Simulation summary

compound & symmetry & method & result \\
\hline
Ca$_3$Pd$_8$Pt & R$\bar{3}$m & DFT (r2SCAN) & ε″ (interband, 3 eV) 9.1; ε″ (interband, 5 eV) 5.1 \\
Ag$_4$Ga & I4/m & DFT (r2SCAN) & ε″ (interband, 0.5 eV) 59; ε″ (interband, 0.75 eV) 63; ε″ (interband, 1 eV) 38; ε″ (interband, 1.25 eV) 17; ε″ (interband, 1.5 eV) 9.9; ε″ (interband, 2 eV) 8.2 \\
PdRhSe$_3$ & R$\bar{3}$ & DFT (r2SCAN) & ε″ (interband, 3 eV) 15; ε″ (interband, 5 eV) 3.7 \\
CsBa2Mn2H11 & I4/mmm & DFT (r2SCAN) & ε″ (interband, 0.5 eV) 12; ε″ (interband, 0.75 eV) 4.0; ε″ (interband, 1 eV) 5.8; ε″ (interband, 1.25 eV) 3.7; ε″ (interband, 1.5 eV) 1.9; ε″ (interband, 2 eV) 1.6 \\
Ta$_4$VW$_5$ & P4/mmm & DFT (r2SCAN) & ε″ (interband, 3 eV) 18; ε″ (interband, 5 eV) 22 \\
Ti$_5$Au$_2$Si$_2$ & Cmce & DFT (r2SCAN) & ε″ (interband, 0.5 eV) 89; ε″ (interband, 0.75 eV) 51; ε″ (interband, 1 eV) 42; ε″ (interband, 1.25 eV) 34; ε″ (interband, 1.5 eV) 28; ε″ (interband, 2 eV) 17 \\
CaPt$_4$P$_2$ & P4$_2$/mnm & DFT (r2SCAN) & ε″ (interband, 3 eV) 9.9; ε″ (interband, 5 eV) 6.7 \\
TaNi$_2$TeSe & Pnma & r2SCAN+rVV10 & ε″ (interband, 3 eV) 13; ε″ (interband, 5 eV) 7.3 \\
Ti$_4$ZnBi & Cmmm & DFT (r2SCAN) & ε″ (interband, 3 eV) 15; ε″ (interband, 5 eV) 11 \\
Au$_3$In$_3$Sb & R$\bar{3}$ & DFT (r2SCAN) & ε″ (interband, 0.5 eV) 171; ε″ (interband, 0.75 eV) 86; ε″ (interband, 1 eV) 59; ε″ (interband, 1.25 eV) 41; ε″ (interband, 1.5 eV) 28; ε″ (interband, 2 eV) 17 \\
La$_2$RuAg & P4/mmm & DFT (r2SCAN) & ε″ (interband, 3 eV) 15; ε″ (interband, 5 eV) 6.2 \\
Sc$_3$Ir$_2$Ga$_9$ & Immm & DFT (r2SCAN) & ε″ (interband, 3 eV) 17; ε″ (interband, 5 eV) 12 \\
AgAu$_5$Zn$_4$ & P4/mmm & DFT (r2SCAN) & ε″ (interband, 0.5 eV) 67; ε″ (interband, 0.75 eV) 39; ε″ (interband, 1 eV) 22; ε″ (interband, 1.25 eV) 15; ε″ (interband, 1.5 eV) 7.4; ε″ (interband, 2 eV) 6.8 \\
ScMgB$_4$ & P6/mmm & DFT (r2SCAN) & ε″ (interband, 0.5 eV) 9.4; ε″ (interband, 0.75 eV) 10; ε″ (interband, 1 eV) 8.1; ε″ (interband, 1.25 eV) 6.9; ε″ (interband, 1.5 eV) 6.4; ε″ (interband, 2 eV) 9.4 \\
La$_6$IrSe$_3$S$_2$ & C2/m & r2SCAN+rVV10 & ε″ (interband, 0.5 eV) 55; ε″ (interband, 0.75 eV) 30; ε″ (interband, 1 eV) 20; ε″ (interband, 1.25 eV) 7.9; ε″ (interband, 1.5 eV) 6.9; ε″ (interband, 2 eV) 2.7 \\
ZrNbAs & Pnma & DFT (r2SCAN) & ε″ (interband, 0.5 eV) 62; ε″ (interband, 0.75 eV) 43; ε″ (interband, 1 eV) 33; ε″ (interband, 1.25 eV) 26; ε″ (interband, 1.5 eV) 25; ε″ (interband, 2 eV) 23 \\
Ni$_2$Rh$_2$Zn & C2/m & DFT (r2SCAN) & ε″ (interband, 3 eV) 13; ε″ (interband, 5 eV) 5.5 \\
PdVS$_2$ & R$\bar{3}$m & DFT (r2SCAN) & ε″ (interband, 0.5 eV) 55; ε″ (interband, 0.75 eV) 41; ε″ (interband, 1 eV) 30; ε″ (interband, 1.25 eV) 19; ε″ (interband, 1.5 eV) 15; ε″ (interband, 2 eV) 14 \\
Sc$_3$NiPd & P2$_1$/m & DFT (r2SCAN) & ε″ (interband, 3 eV) 12; ε″ (interband, 5 eV) 8.2 \\
LaPdO3 & Pnma & DFT (r2SCAN) & ε″ (interband, 3 eV) 4.8; ε″ (interband, 5 eV) 2.4 \\
CrMn$_6$P$_4$ & P$\bar{6}$m2 & DFT (r2SCAN) & ε″ (interband, 3 eV) 14; ε″ (interband, 5 eV) 8.9 \\
LaMg$_3$Zn$_2$ & C2/m & DFT (r2SCAN) & ε″ (interband, 0.5 eV) 86; ε″ (interband, 0.75 eV) 52; ε″ (interband, 1 eV) 33; ε″ (interband, 1.25 eV) 26; ε″ (interband, 1.5 eV) 23; ε″ (interband, 2 eV) 21 \\
La2AgAu & P21/m & DFT (r2SCAN) & ε″ (interband, 0.5 eV) 78; ε″ (interband, 0.75 eV) 54; ε″ (interband, 1 eV) 41; ε″ (interband, 1.25 eV) 34; ε″ (interband, 1.5 eV) 23; ε″ (interband, 2 eV) 13 \\
LaCoSiN & P4/nmm & DFT (r2SCAN) & ε″ (interband, 0.5 eV) 7.3; ε″ (interband, 0.75 eV) 13; ε″ (interband, 1 eV) 9.5; ε″ (interband, 1.25 eV) 5.9; ε″ (interband, 1.5 eV) 8.0; ε″ (interband, 2 eV) 8.5 \\